compound, symmetry, functional, average volume per atom [A^3/atom]
Mn6Ta3ZrHf2, Cmmm, GGA-PBEsol, 14.5
Sc3Al3P2O6, C2/m, r²SCAN, 12.8